Computed values

Calculations on a Ga atom (with a share of the trapped electrons; neighbours O at 1.87, 1.87 and 1.89 Å; nearest metal Ga at 2.64 Å; 1.59 Å from the defect) at an O vacancy (charge 0; the missing O was bonded to 1 In and 2 Ga; nearest metals Ga at 1.6 Å, Ga at 1.6 Å, In at 2.3 Å, Ga at 3.5 Å and Ga at 3.8 Å) in a-InGaZnO (In:Ga:Zn = 2:3:1) with r2SCAN (remark: a learned potential made the glass) yield an excess s-electron population in the atomic sphere over that of the same atom in the absence of the defect of 0.06.
Calculations on a Ga atom (with a share of the trapped electrons; neighbours O at 1.84, 1.89 and 1.93 Å; nearest metal Ga at 2.39 Å; 2.46 Å from the defect) at an O vacancy holding one H (charge -1; as H on metal; the missing O was bonded to 3 Ga; nearest metals Ga at 1.9 Å, Ga at 2.0 Å, Ga at 2.5 Å, Ga at 2.9 Å and Zn at 3.0 Å) in amorphous gallium zinc oxide with an atomic Ga:Zn ratio of 5:1 with r2SCAN (remark: a learned potential made the glass; metals trap two of the electrons; includes a lasting rearrangement of the glass) yield an excess s-electron population in the atomic sphere over that of the same atom in the absence of the defect of 0.10.